Computed values

monoclinic Zn$_6$GaAl$_3$O$_{12}$ [Cm, No. 8], +1% (001) biaxial strain
functional: SevenNet-l3i5 (machine-learned potential)
E$_{strain}$: 1.459 meV per atom
average in-plane stress (σ$_{xx}$ + σ$_{yy}$)/2 (tensile > 0): 2.123 GPa